Computed values

ZnSiN2 (P21/c), at 5 GPa / LAK (remark: doubtful: it includes the strain energy of another functional's geometry) / enthalpy relative to the R3m phase -263.8 meV atom⁻¹
WS2 (P-3m1, No. 164), at 3 GPa / PET-OMat-S (machine-learned potential) (remark: doubtful: it includes the strain energy of another functional's geometry) / enthalpy relative to the R3m phase 271.0 meV atom⁻¹